DFT results

- a-InGaZnO (In:Ga:Zn = 3:2:1), H atom (of a hydroxyl; nearest O at 0.969 and 2.55 Å; its O has Ga at 2.04 Å (which has 5 O), In at 2.23 Å (6 O), In at 2.32 Å (6 O)) at interstitial H (charge -1; as a hydroxyl; nearest metals Ga at 2.5 Å, In at 2.7 Å, In at 2.9 Å, In at 2.9 Å and In at 3.0 Å): LAK on r²SCAN geometries (remark: such values missed their lab check, which had only other elements; a learned potential made the glass; it may ionize in a larger cell; metals trap two of the electrons, and in HSE06 such forms are almost never as stable as charge +1; includes a lasting rearrangement of the glass) electric quadrupole coupling constant C_Q of the ²H nucleus 0.293 MHz, EFG asymmetry parameter η 0.05